RhCu5 in R32, neutral Cu vacancy (next to 9 Cu and 3 Rh), 24-atom cell | SCAN+rVV10 | near-Fermi-level density of states (DOS, window half-width ≈ 0.4 eV) 0.530 states/eV per atom
MgHfO3 (magnesium hafnium oxide) in R-3, (10-11) face, 4.4 Å thick | PBEsol | electron affinity 1.60 eV
Fe4IrCoSi2 (iron iridium cobalt silicide) in P-4m2, Al-for-Si substitution, 1-in-8 replacement | HSE12s | near-Fermi-level density of states (DOS, window half-width ≈ 0.4 eV) 0.203 states/eV per atom | spin polarisation of the electronic states near the Fermi level 20.23 % | net spin magnetisation per cell 53.27 Bohr magnetons | largest single-site spin moment (m_max) 3.384 Bohr magnetons
ZnInGeAs3 in Cm, (010) surface, 6.1 Å film | r2SCAN+D3(BJ)-ATM | electron affinity 4.72 eV
CuGe2Ni3Si2Sr4 in Fmm2 | MACE-MPA-0 (machine-learned potential) | cell volume per atom 23.5 Å³/atom
MnPt3O8, sheet | HISS | ionization potential (IP) 9.38 eV
ordered ZnS0.5Se0.25Te0.25 in P3m1, Br-for-Te substitution (site 1 of 2), 1-in-8 replacement | HSE06 (remark: doubtful: it includes the strain energy of another functional's geometry) | ΔE_sub 0.88 eV
Pt3S2Se2Te2 in Cm, neutral Te-site vacancy (site 2 of 2), 36-atom supercell, referenced to the pure elements | HSE06+D3(BJ) (remark: doubtful: it includes the strain energy of another functional's geometry) | formation energy E_f 2.78 eV
ordered In0.5Al0.5As0.25Sb0.75 in P1 | PBEsol | G_VRH 25.87 GPa | E_VRH 66.38 GPa | Hill-averaged Poisson ratio 0.283 | HV (empirical estimate) 3.906 GPa | longitudinal sound speed in the polycrystalline material 4.132 km/s | S-wave velocity of the polycrystalline material 2.274 km/s
VMn2As in Fm-3m | PET-OMat-S (machine-learned potential) | bulk modulus 228 GPa
KCoCl3 (potassium cobalt chloride), (10-10) thin film, thickness t ≈ 12 Å (ordered-cell indices), Rb substitution at the outermost K sites | r²SCAN | electron affinity 3.76 eV
ordered In0.2Ga0.4Al0.4Sb in Cm | optPBE-vdW (remark: doubtful: it includes the strain energy of another functional's geometry) | ΔHf -0.16 eV/atom
AgFSrTe in P4/nmm, (100) face, 4.3 Å thick | LDA (remark: doubtful: it includes the strain energy of another functional's geometry) | surface formation energy 0.65 J m⁻²
ScZr4Ru5 intermetallic in P4/mmm | PBEsol | bulk modulus 189 GPa
michenerite (BiPdTe) | vdW-DF3-opt1 (remark: doubtful: it includes the strain energy of another functional's geometry) | ΔHf -0.32 eV/atom
CsBi2Br7 (cesium bismuth bromide) in P-1, Sn-for-Bi substitution (site 2 of 2), 1-in-8 replacement | HSE06 | calculated widest gap in the density of states around EF 1.746 eV | calculated gap between the highest occupied and lowest unoccupied levels 0.862 eV | net spin magnetisation per cell 1 Bohr magnetons | largest single-site spin moment (m_max) 0.257 Bohr magnetons
chalcopyrite AlCuS2 in I-42d, Cr-for-Al substitution, 1-in-10 replacement | LDA | calculated widest gap in the density of states around EF 1.037 eV | calculated gap between the highest occupied and lowest unoccupied levels 0.000 eV [experimental value: undoped AlCuS2 (chalcopyrite, I-42d): band gap = 3.5 eV]
MgCrF6 (magnesium chromium fluoride) in P312, (11-20) face, 4.8 Å thick | HSE06 | calculated energy gap 3.31 eV
Hf6ZrTi2 intermetallic in P6/mmm | HSE06 | near-Fermi-level density of states (DOS, window half-width ≈ 0.2 eV) 0.554 states/eV per atom
Nb2Co2In in P4/mbm | PBEsol (remark: without LO-TO splitting) | top zone-centre optical mode 285 cm⁻¹
Ta2NiAl3 intermetallic in R-3m, Pb-for-Al substitution, 1-in-12 replacement | r²SCAN | length of lattice vector a 5.128 angstrom | c-axis length 11.83 angstrom | average nearest-neighbor distance at the 6-coordinate dopant site 2.632 angstrom | relative change in mean atomic volume 2.630 %
Cd6MgS3Te4 in R3m | r2SCAN+D3(BJ) | calculated widest gap in the density of states around EF 0.540 eV | calculated gap between the highest occupied and lowest unoccupied levels 0.540 eV
Sc3VRu4 intermetallic in P4/mmm, (110) face, 4.4 Å thick | r²SCAN | calculated energy gap 0.00 eV
Au3CuGa2 in Pmmn | GAM | near-Fermi-level density of states (DOS, window half-width ≈ 0.4 eV) 0.318 states/eV per atom